LiNi3O4 (C2/m) was studied in Boltzmann equation in the hybrid HSE06 (remark: without scattering by spins), where its κL anisotropy (max/min) at 300 K from the HSE06 phonon BTE equals 1.39, its κL along the lowest-κ direction at 300 K (HSE06, BTE) equals 8.09 W m-1 K-1 and its average lattice thermal conductivity at 300 K (HSE06) equals 9.94 W m-1 K-1. Within HSE06, Cu2Ta4O11 (C2/c) is found to have a calculated smallest direct gap of 2.84 eV, a density of 8.19 g/cm³ and an energy relative to competing phases of 20 meV/atom.